Fr₂MnTe₂ (space group Ibam, #72) / r2SCAN+rVV10 / mean Bader basin volume (Fr): 47.3 Å³ / mean Bader basin volume (Mn): 16.1 Å³ / mean Bader basin volume (Te): 54.3 Å³
C₉H₁₃NO₅ (space group P1̄, #2) / r2SCAN+rVV10 / electron mass (at 5° from b): 5.2 m_e / electron mass (at 14° from the normal to the ab plane): 27 m_e
BaMg₂Sr (space group P4/mmm, #123) / DFT (r2SCAN) / elastic constant (C11): 38.5 GPa / elastic constant (C12): 2.7 GPa / elastic constant (C13): 14.0 GPa / elastic constant (C33): 25.3 GPa / elastic constant (C44): 19.0 GPa / elastic constant (C66): 5.2 GPa
Sr2Pd3AlSn4 (space group P-4m2) / DFT (r2SCAN) / resistivity times mean free path along worst axis: 29.0 ×10⁻¹⁶ Ω m²
CrGa₃Ni₁₂ (space group P4/mmm, #123) / DFT (r2SCAN) / electrons per atom (filled shells, Ga 4p): 2.5 / band centre from the Fermi level (filled shells, Ga 4p): -4.40 eV
Ag₃As₂FrK₂ (space group R3̄m, #166) / r2SCAN+rVV10 shifted to the HSE06 gap / refractive index at 589 nm (across c): 3.60 / refractive index at 589 nm (along c): 3.34
Pt2CrSe6 (space group C2/m) / r2SCAN+rVV10 / electrons per atom (filled shells, Pt 5d): 8.4 / band centre from the Fermi level (filled shells, Pt 5d): -3.97 eV / electrons per atom (filled shells, Cr 3d): 4.8 / band centre from the Fermi level (filled shells, Cr 3d): -1.89 eV / electrons per atom (filled shells, Se 4p): 4.3 / band centre from the Fermi level (filled shells, Se 4p): -3.04 eV
GeMo₂Ni₃ (space group P6₃/mmc, #194) / DFT (r2SCAN) / field gradient Vzz (Mo): -6.68 ×10²¹ V/m² / field gradient's asymmetry (Mo): 0.00 / quadrupole coupling size (Mo): 3.55 MHz / highest NQR line (Mo): 1.07 MHz / field gradient Vzz (Ni): 1.41 ×10²¹ V/m² / field gradient's asymmetry (Ni): 0.07
Ag₄AuZn₁₀ (space group C2/m, #12) / DFT (r2SCAN) / resistivity times mean free path along worst axis: 10.5 ×10⁻¹⁶ Ω m²
F₇Li₂Pa (space group C2/c, #15) / hybrid DFT (HSE06) / calculated band gap: 6.42 eV
FeLa₂RhSi₂ (space group P4̄m2, #115) / DFT (r2SCAN) / formation energy: -0.72 eV/atom
Cu2Sb-type manganese aluminum germanide (space group P4/nmm, #129) / DFT (r2SCAN) / interband ε2 (3 eV): 17 / interband ε2 (5 eV): 14